Calculated properties

1. Co1 Fe2 Ni1 (Fm-3m), at 12 GPa: vdW-DF-cx average DOS within approximately ±0.2 eV of the Fermi level 1.461 states/eV per atom, mean magnitude of the group velocity on the Fermi surface 1.979 10⁵ m/s, spin polarization P close to the Fermi level -79.28 %, largest local spin magnetic moment μ<sub>spin</sub> 2.579 μB
2. C1 Hf1 Mo1 N1 (P3m1): PET-OMAD-S (machine-learned potential) Hill shear modulus 161.5 GPa, Young's modulus (Voigt–Reuss–Hill average) 405.3 GPa, C<sub>11</sub> 488.8 GPa, C<sub>12</sub> 145.6 GPa, C<sub>13</sub> 145.9 GPa, C<sub>33</sub> 646.9 GPa
3. Bi2 O10 Ta1 V1 (Amm2): DFT-PBEsol V/N 17.1 A^3/atom
4. Br3 Cl3 Cs2 Ge1 Sn1 (Pmmm), +3% biaxial strain in the (001) plane, other dimensions held: DFT-PBEsol average in-plane normal stress (+ tensile, − compressive) 1.676 GPa
5. Li1 Nb1 O3 (C2/m), +0.5% biaxial strain in the (001) plane: DFT-PBEsol cell length a 5.047 Å, unit-cell edge length b 9.665 Å, c 5.040 Å, density 4.079 g/cc, mean nearest-neighbour (NN) spacing 1.968 Å, shortest center-to-vertex distance in the O coordination polyhedron 1.943 Å [experiment: unstrained Li1 Nb1 O3 (R3c): density = 4.644 g/cm³ (single crystal, congruent composition)]
6. O8 Si1 Sn3 (Cmmm), at 15 GPa: DFT (LDA) V/N 10.3 A^3/atom
7. Ga1 In3 O6 (R3), -1.6% biaxial strain in the (0001) plane: DFT-PBEsol theoretical bandgap energy 1.52 eV
8. Ba1 O6 Sr1 Ti2 (Fm-3m), at 7.5 GPa: DFT-PBE V/N 12.1 A^3/atom